{"compound": "L12 LaPd3", "system": "-3% (001) biaxial strain, out-of-plane dimension fixed", "method": "PBEsol", "mean nearest-neighbor separation [Å]": 2.847, "shortest center-to-vertex distance in the La coordination polyhedron [Å]": 2.847, "longest La–neighbour distance in the first coordination sphere [Å]": 2.891}